{"formula": "Cd2Zn2S3Se", "sg": "R3m", "xc": "HSE06", "energy of formation [eV/atom]": -0.83}
{"formula": "MgCd₂Se₃", "sg": "C2/m", "xc": "LDA", "remark": "doubtful: it includes the strain energy of another functional's geometry", "energy of formation [eV/atom]": -0.71}
{"formula": "Y₄AuCu₂Zn", "sg": "R3̄m", "xc": "PBEsol", "energy of formation [eV/atom]": -0.42}
{"formula": "LiCaSn", "sg": "P6̄m2", "xc": "MACE-MPA-0 (machine-learned potential)", "energy of formation [eV/atom]": -0.56}
{"formula": "Y₄As₂SbBi", "sg": "P2/m", "xc": "HSE06", "remark": "doubtful: it includes the strain energy of another functional's geometry", "energy of formation [eV/atom]": -1.52}
{"formula": "IrRh2Pt12", "sg": "I4/m", "xc": "PBEsol", "energy of formation [eV/atom]": 0.01}
{"formula": "Hf₆ZrTi₂", "sg": "P6/mmm", "xc": "PET-OMAD-S (machine-learned potential)", "energy of formation [eV/atom]": 0.04}
{"formula": "Nb₆Mn₇", "sg": "R3̄m", "xc": "PET-OMat-S (machine-learned potential)", "energy of formation [eV/atom]": -0.13}